First-principles data

Within GGA-PBEsol, Cu diffusion along the Σ19 (331)[1-10] symmetric tilt grain boundary in fcc Al (remark: the same calculation in r2SCAN missed its lab check) is found to have a migration barrier of the pair of substitutional Cu and a vacancy on Al sites (along [1-10]) of 0.56 eV, a migration barrier of the pair of substitutional Cu and a vacancy on Al sites (along [11-6]) of 0.90 eV, a migration barrier of the Cu interstitial or interstitialcy (along [1-10]) of 0.18 eV and a migration barrier of the Cu interstitial or interstitialcy (along [11-6]) of 1.24 eV.